Hf3Ti5N8 (R-3m), Zr substituting for Hf (site 1 of 2), 16.7% Zr by MS1 → DOS within ~0.4 eV of EF 0.371 states/eV per atom
orthorhombic Hf-Ir-Ni compound Hf5IrNi2 (Fmmm), neutral iridium-on-nickel antisite defect, calculated in a cell of 32 atoms by DFT-PBEsol → DOS within ~0.4 eV of EF 0.986 states/eV per atom
cubic titanium carbide (Ti2C) (Fd-3m), boron substitutional on carbon, 25% B-doped by DFT (LDA) → DOS within ~0.4 eV of EF 0.638 states/eV per atom
monoclinic Mg-Ag-Ga compound Mg3Ag2Ga9 (C2/m), lead substitutional on silver, 1 of 4 replaced by r²SCAN-L → DOS within ~0.4 eV of EF 0.339 states/eV per atom